[DFT (PBEsol)] Hf0.5Zr0.5O2 (polar orthorhombic, No. 29) doped with Ga and Ta on 12.5% and 12.5% of the cation sites respectively, stress-free, one Hf12Zr12Ga4Ta4O64 SQS, monodomain, 1 = long axis, 3 = polarization direction with fluorite as the nonpolar reference (remark: not checked against measurements; uncertain, as one strain is very soft): piezoelectric coefficient d31 = -10.8 pm/V, piezoelectric coefficient d32 = -2.5 pm/V, piezoelectric coefficient d15 = -7.8 pm/V, piezoelectric coefficient d24 = 12.5 pm/V
[r2SCAN meta-GGA] polar orthorhombic (Pca21) ZrO2 with Ce on 25% of the cation sites, stress-free, one Zr24Ce8O64 SQS, monodomain, 1 = long axis, 3 = polarization direction with fluorite as the nonpolar reference (remark: not checked against measurements; the polar phase is strongly distorted): piezoelectric coefficient d31 = -0.1 pm/V, piezoelectric coefficient d32 = -2.3 pm/V, piezoelectric coefficient d15 = -0.7 pm/V, piezoelectric coefficient d24 = 12.2 pm/V